r²SCAN+rVV10//rev-vdW-DF2 gives Ru2P (diruthenium phosphide) in Pnma (remark: not checked against measurements; has imaginary modes) a ΔHf (from solid Ru and black phosphorus) of -0.45 eV/atom.
ωB97M-V//r²SCAN+rVV10 gives the reaction O-H* + GeCl4 → O-GeCl3* + HCl on a-SiO2 slab with 4.1 surface OH per nm² (lateral cell area: 1.45 nm²) (remark: not checked against measurements; one patch of a glass that a learned potential made; the slab has a lower form) a final-state energy with products adsorbed, relative to reactants at infinite separation of -0.22 eV, a reaction energy including product desorption, relative to the separated reactants of 0.09 eV and a reaction energy for desorption of the gaseous product of 0.32 eV.
rev-vdW-DF2 gives the band of the umbrella of SiH3 bonded to Ge (one mode per cell) at the reacting site after the step SiH4(g) → SiH3* + H* (at the two atoms of one dimer (bare Ge and bare Ge)) on Si (001) (2×1 phase, H-capped elsewhere) (lateral cell size 2.4 nm²) (remark: not checked against measurements; the product may have lower forms) an integrated IR absorption intensity per cell, polarised along the surface normal of 130 km/mol.
binary-encounter-Bethe (BEB) theory on Hartree-Fock orbitals with an ωB97M-V threshold gives gaseous BCl3(NH3) (name: amminetrichloroboron) (remark: not checked against measurements) a σ_ion (total, electron impact, 100 eV) of 13.6 Å², a σ_ion (total, electron impact, 200 eV) of 10.6 Å², a σ_ion (total, electron impact, 500 eV) of 6.10 Å² and a σ_ion (total, electron impact, 1000 eV) of 3.67 Å².
LAK on r²SCAN geometries predicts that a Ga atom (bonded to 4 O; 3.86 Å from the defect) at interstitial H (charge +1; as a hydroxyl; nearest metals In at 2.8 Å, In at 2.8 Å, Ga at 2.8 Å, In at 2.9 Å and Ga at 2.9 Å) in amorphous InGaZnO4 of low density (4.75 g/cm³) (remark: such values missed their lab check; a learned potential made the glass; the sign means little, as η is near 1) has a nuclear quadrupole coupling constant C_Q of ⁷¹Ga of 16.6 MHz.
r²SCAN+rVV10 on rescaled rev-vdW-DF2 geometries predicts that Sb in place of one Si atom in the top plane of the Si-terminated tetragonal MoSi2(112) surface (remark: the same calculation in rev-vdW-DF2 missed its lab check on pure metals) has a substitutional incorporation energy (Sb source: gaseous SbH3 minus 3/2 H2, Si sink: crystalline Si) of -2.16 eV and an impurity segregation energy, E(this site) − E(same site type 4.4 Å deep) of -2.63 eV.
harmonic transition-state theory on r²SCAN+rVV10//rev-vdW-DF2 gives Zn(C2H5)2F* dissociation to Zn(C2H5)2* + F* at the (111) surface of iridium (remark: the same calculation in rev-vdW-DF2 missed its lab check on barriers; only an estimate, as no saddle converged; a reactant or product has no intact minimum) a log10(k_rev/s⁻¹) at 300 °C, per site at unit coverages of 5.7.
r²SCAN+rVV10 predicts that bilayer WSe2 (0° twist, halfway between AbA BcB and AbA CaC) (stacking listed bottom to top, anions in uppercase, under an out-of-plane electric field D/ε0, positive pointing up, fixed atomic positions) (remark: not checked against measurements) has an energy relative to AbA BcB stacking under an applied field of -2 V/nm of 14.84 meV per unit cell, an energy relative to AbA BcB stacking under an applied field of -1 V/nm of 14.60 meV per unit cell, an energy relative to AbA BcB stacking under an applied field of -0.4 V/nm of 14.46 meV per unit cell, an energy relative to AbA BcB stacking under an applied field of 0 V/nm of 14.36 meV per unit cell, an energy relative to AbA BcB stacking under an applied field of 0.4 V/nm of 14.26 meV per unit cell and an energy relative to AbA BcB stacking under an applied field of 1 V/nm of 14.10 meV per unit cell.
DD-r²SCAN predicts that Ni on Hf's site in monoclinic HfO2 in P21/c (net spin 2 μB at charge -2 and 1 μB at charge -3) (remark: one vibration describes it poorly; such values missed their lab check) has a Huang–Rhys S of the final charge state -2 after a vertical transition at the geometry of charge state -3 of 59, an effective phonon energy at charge -2, -2/-3 configuration coordinate of 25 meV and an effective phonon energy at charge -3, -2/-3 configuration coordinate of 18 meV.
HSE06 on r²SCAN+rVV10 geometries predicts that Te-doped antipolar orthorhombic Pbca HfO2 with 6.25% of the cation sites occupied by Te (fully relaxed, single Hf30Te2O64 SQS) (remark: not checked against measurements) has a calculated electronic band gap (counting any defect levels) of 4.62 eV.
harmonic transition-state theory on r²SCAN+rVV10//rev-vdW-DF2 predicts that CH3C(C)CCCH3(ads) → 2 CH3CC(ads) on Ru(10-11) (remark: the same calculation in rev-vdW-DF2 missed its lab check on barriers) has a log10 k_fwd (s⁻¹) at 200 °C of 5.3, a log10 k_fwd (s⁻¹) at 300 °C of 6.8, a log10 k_fwd (s⁻¹) at 400 °C of 7.8 and a log10(k_rev/s⁻¹) at 300 °C, per site at unit coverages of 1.4.
r2SCAN meta-GGA gives the interstitial-substitutional O-S pair (S on the Cu site) in Cu (copper) in Fm-3m (108-atom host supercell, defects separated by 2.64 Å, no host atom adjacent to both, 5 copper atoms next to the oxygen) (remark: not checked against measurements) an Eb (positive if bound) of 0.229 eV.